DFT results

Formula	Space group	Case	Theory	Remark	Result
orthorhombic ordered ZrTe0.5Se0.5	No. 26	-	SevenNet-0 (machine-learned potential)	doubtful: the cell and its end members may not have kept one structure	energy of mixing ΔE_mix (reference states: ZrTe and ZrSe, both in space group Pnma) 61.88 meV/atom
(11-20) rhombohedral Ag3Mg4Ge surface	No. 166	thickness t = 11.6 Å	DFT (r2SCAN)	-	average nearest-neighbour interatomic distance 2.820 Å; slab thickness d between the centres of the outermost atoms 9.498 Å; minimum nearest-neighbour distance 2.764 Å
hexagonal Al2CaSi2	No. 194	Ge dopant on a Si site, 1 in every 12 substituted	r2SCAN+SOC	-	density of electronic states g(E) within roughly 0.4 eV on either side of the Fermi level 0.144 states/eV per atom
NaBaGaF6	P312	neutral Cu interstitial, 27-atom cell	optB88-vdW	-	total spin magnetic moment of the cell 1 μ_B; largest single-site spin moment (m_max) 0.414 μ_B
2H-NbSe2	No. 194	Cl dopant on a Se site, 1 in every 16 substituted	DFT-LDA	doubtful: the cells may differ in a second way, such as a distortion that only some of them made, so their differences needn't come from the stated change	density of electronic states g(E) within roughly 0.4 eV on either side of the Fermi level 0.640 states/eV per atom
Pu2Pt	Pnma	-	DFT (r2SCAN)	-	net magnetic moment μ 3.86 μB per atom
monoclinic ordered CrGaSe1.5S1.5	No. 8	-	vdW-DF2	-	cell volume per atom 23.2 Å³/atom
MgZr2ScRu2	I4mm	-	PET-MAD-S 1.6 (machine-learned potential)	-	bulk modulus K 93 GPa
orthorhombic Zr2HfCo6Si6	No. 69	-	DFT-LDA	-	density of electronic states g(E) within roughly 0.4 eV on either side of the Fermi level 0.593 states/eV per atom
monoclinic ZnAg2CaF8	No. 12	-	DFT-LDA	doubtful: it includes the strain energy of another functional's geometry	enthalpy of formation -2.18 eV/atom
rhombohedral In2Pd4LaMg	No. 166	Pb dopant on a Mg site, 1 in every 4 substituted	DFT (PBEsol)	-	substitution energy E_sub 1.54 eV
orthorhombic Co3MnB2	No. 42	-	DFT (r2SCAN)	-	cell volume per atom 8.9 Å³/atom
tetragonal Zn4Pt2La	No. 136	-	DFT (r2SCAN)	-	unit-cell parameter a 7.623 Å; length of lattice vector c 4.234 Å; mass density 10.67 g cm⁻³; average nearest-neighbour interatomic distance 2.646 Å; minimum nearest-neighbour distance 2.585 Å
tetragonal GaIr4La2Si3	No. 115	neutral Ir monovacancy (site 2 of 3), 30-atom simulation cell, with respect to the elemental phases	r2SCAN+SOC	doubtful: it includes the strain energy of another functional's geometry	formation energy E_f 2.49 eV
tetragonal Ga2Co2Ir2FeHf	No. 115	-	DFT (PBEsol)	-	net magnetic moment μ 0.49 μB per atom
chalcopyrite CuInSe2	I-42d	Ir substituting for In, 1 in 8	DFT (PBEsol)	-	substitution energy E_sub 2.53 eV
monoclinic ordered In0.875Ga0.125Se0.625S0.375	No. 6	nanosheet, 2-layer slab	HSE06+D3(BJ)	doubtful	ionization energy 6.13 eV
FeCoNi8	P4/m	-	DFT (r2SCAN)	-	ν_VRH 0.300; polycrystalline longitudinal sound velocity 6.181 km/s; transverse wave speed c_T in a polycrystalline solid 3.302 km/s; Debye temperature from elastic constants 499.0 K
trigonal TiSi2	No. 153	Ta dopant on a Ti site, 1 in every 9 substituted	r2SCAN+rVV10	-	substitution energy E_sub 0.03 eV
Sr2FeAuO6	R-3	-	MACE-MPA-0 (machine-learned potential)	not the ground state	cell volume per atom 13.0 Å³/atom
cubic CuPt7	No. 225	Mg dopant on a Cu site, 1 in every 4 substituted	LDA+SOC	doubtful	substitution energy E_sub -2.15 eV
V5Pd7	C2/m	-	DFT (PBEsol)	-	density of electronic states g(E) within roughly 0.4 eV on either side of the Fermi level 0.989 states/eV per atom; Hill shear modulus 90.59 GPa; Hill-averaged Young's modulus 238.9 GPa; ν_VRH 0.319; polycrystalline longitudinal sound velocity 5.822 km/s; transverse wave speed c_T in a polycrystalline solid 3.003 km/s
(1 0 0) tetragonal IrLaGeN surface	No. 129	thickness t = 12.1 Å	hybrid DFT (HSE06)	-	density of electronic states g(E) within roughly 0.2 eV on either side of the Fermi level 0.198 states/eV per atom
Bi5SbS3Te6	-	As dopant on a Te site (site 2 of 6) in a sheet, 1 in every 12 substituted	DFT (PBEsol)	doubtful	work function Φ 5.13 eV